{"compound": "MgNiIr5CdB2", "space_group": "P2/m", "system": "(001) surface plane, no spin", "method": "DFT (r2SCAN)", "E_surf [J/m²]": 2.01}
{"compound": "B4AsP3", "space_group": "I-42m", "system": "(001) surface", "method": "DFT (r2SCAN)", "remark": "may be polar", "E_surf [J/m²]": 2.31}